First-principles data

crystal; case; theory; ⁹Be isotropic hyperfine interaction constant a [MHz]; ⁹Be anisotropic hyperfine parameter b (A∥ = a + 2b) [MHz]; beryllium-9 nuclear quadrupole coupling constant (NQCC) [MHz]; local spin population from Voronoi analysis [electrons]
h-BN; beryllium-on-boron substitution next to a carbon-on-nitrogen substitution (Be(B)–C(N)), at the measured lattice, charge +1, spin 1/2, about Cs symmetry, nucleus: Be with 3 N at 1.67 to 1.88 Å and 1 C at 1.75 Å, part of the defect, 1.67 Å from the atom with the most spin; PBEsol on HSE06 geometries; 2.88; 0.54; 0.46; 0.006